DFT results

Within r²SCAN, an O atom (bonded to 1 In, 1 Ga and 1 Zn; 3.65 Å from the defect) at interstitial H (charge -1; as H on metal; nearest metals Zn at 1.8 Å, In at 1.9 Å, Ga at 2.6 Å, Zn at 2.7 Å and Ga at 3.4 Å) in a-InGaZnO4 (low density, 5.53 g/cc) (remark: such values missed their lab check; a learned potential made the glass; usually not the lowest form at this charge) is found to have a ¹⁷O quadrupole coupling C_Q (eQV_zz/h) of 4.36 MHz and a quadrupole asymmetry parameter η of 0.54.